Calculated properties

Calculations on Sr₁₂Ag₄Te₁₅ (space group C2/m) with r2SCAN yield a ΔH_f of -1.54 eV atom⁻¹.
With the study of doping limits (r2SCAN+rVV10, against HSE06's band edges), we obtain for HgMo₃Te₆ (space group R3m) a depth of the n-type pinning level below the bottom of the conduction band of -0.59 eV.